Computed values

At the DFT-LDA level, Ni$_{3}$Cu (Pmm2) shows a net moment of 0.34 μB per atom.
According to HSE06 hybrid DFT, Y2TiLi6 (P6/mmm) has a net moment of 0.20 μB per atom.
According to PBEsol+SOC, WMn$_{4}$Al (F$\bar{4}$3m) (remark: doubtful) has a net moment of 0.21 μB per atom.
At the TASK level, CrCu2Pd (Fm-3m) (remark: not the ground state) shows a net moment of 1.13 μB per atom.
According to DFT-LDA, LaCo (P6$_{3}$/mmc) (under biaxial strain of -0.5% in the (0001) plane) (remark: doubtful) has a net moment of 0.23 μB per atom.
At the r2SCAN meta-GGA level, Ni$_{2}$CuSn (P4/mmm) (constrained to the Pd$_{2}$CuSn lattice) shows a net moment of 0.00 μB per atom.
According to PBEsol+SOC, hcp Ni (P6$_{3}$/mmc) (ε_[0001] = +3%, uniaxial) has a net moment of 0.61 μB per atom. In experiments on unstrained Ni (Fm-3m), the saturation moment per atom is 0.6 μB (bulk).
According to HSE06 hybrid DFT, WFeRu6 (P4/mmm) (+2.25% shear strain between [001] and [110]) (remark: not the ground state) has a net moment of 0.00 μB per atom.
At the MGGAC level, CoPd$_{4}$Ni$_{2}$Au (P4mm) shows a net moment of 0.61 μB per atom.
According to PBEsol+SOC, MnInF$_{6}$ (R$\bar{3}$m) has a net moment of 0.29 μB per atom.
At the TPSS level, TlNiScF$_{6}$ (P312) shows a net moment of 0.22 μB per atom.
At the DFT-LDA level, BaSrCo$_{4}$O$_{8}$ (P$\bar{3}$1m) (constrained to the BaSrFe$_{4}$O$_{8}$ lattice) shows a net moment of 0.61 μB per atom.
At the r2SCAN+rVV10 level, MnV$_{5}$Cr$_{2}$ (I4/mmm) (constrained to the TiV$_{5}$Cr$_{2}$ lattice) (remark: doubtful) shows a net moment of 0.09 μB per atom.
At the BEEF-vdW level, FeCoPt$_{4}$ (P2$_{1}$/m) shows a net moment of 1.03 μB per atom.
According to DFT (PBEsol), MnAu$_{6}$Li (C2/m) (constrained to the MnAu$_{6}$Zn lattice) has a net moment of 0.55 μB per atom.
According to HSE06 hybrid DFT, BaOsF6 (R-3) has a net moment of 0.25 μB per atom.
At the DFT (PBEsol) level, PdRuF$_{6}$ (P312) shows a net moment of 0.06 μB per atom.
According to r2SCAN meta-GGA, VAu$_{2}$ (Cmcm) (under biaxial strain of +1.2% in the (010) plane) has a net moment of 0.00 μB per atom.
According to rMS-RPBEl, Sc3RhCo2 (I4/mmm) (I4/mmm order with 67% unlike pairs) has a net moment of 0.12 μB per atom.
According to r2SCAN meta-GGA, infinite-layer LaNiO$_{2}$ (ε_[001] = +2.4%, uniaxial) has a net moment of 0.23 μB per atom.
At the HSE06 hybrid DFT level, CaGdIrPt (Amm2) shows a net moment of 1.75 μB per atom.
According to PBEsol+SOC, CaCe$_{2}$O$_{4}$ (Fd$\bar{3}$m) has a net moment of 0.27 μB per atom.
According to r2SCAN meta-GGA, AgMn$_{2}$SbTe$_{4}$ (I$\bar{4}$2m) (constrained to the AgCu$_{2}$SbTe$_{4}$ lattice) has a net moment of 1.24 μB per atom.
At the HSEsol level, MnSnGe (I4mm) shows a net moment of 1.14 μB per atom.